Simulation summary

a-Se0.53Sb0.34As0.13 / r2SCAN+rVV10 (remark: a learned potential made the glass) / density 5.137 g/cm3 / Young's modulus E 19.7 GPa / mean coordination number (MCN) 2.55 / average distance between bonded atoms 2.610 Å / formation energy E_f -0.133 eV/atom
amorphous Si68Al16Zr16 oxide / r2SCAN (remark: a learned potential made the glass) / εs 5.36
amorphous Al71Mg18K11 oxide / r2SCAN+rVV10 (remark: a learned potential made the glass) / density 2.890 g/cm3 / Young's modulus E 113 GPa / mean number of nearest neighbours around a cation 4.85 / average distance between bonded atoms 2.044 Å / formation energy E_f -3.09 eV/atom
a-Te0.81As0.19 / r2SCAN+D3 (remark: a learned potential made the glass) / energy of formation 0.117 eV/atom
amorphous Ge32As27Te27Se14 / r2SCAN+rVV10 (remark: a learned potential made the glass) / density 5.034 g/cm3 / Young's modulus E 26.7 GPa / mean coordination number (MCN) 2.92 / average distance between bonded atoms 2.536 Å / formation energy E_f 0.0203 eV/atom
amorphous Ge30S55Te15 / r2SCAN+rVV10 (remark: a learned potential made the glass) / density 3.306 g/cm3 / Young's modulus E 16.3 GPa / mean coordination number (MCN) 2.60 / average distance between bonded atoms 2.306 Å / formation energy E_f -0.223 eV/atom
amorphous Hf62Mg23Zr15 oxynitride with 31% N / r2SCAN (remark: a learned potential made the glass) / εs 21.4
a-Se0.41As0.35Sb0.24 / r2SCAN with HSE06's shift (remark: a learned potential made the glass) / refractive index at 1550 nm 3.431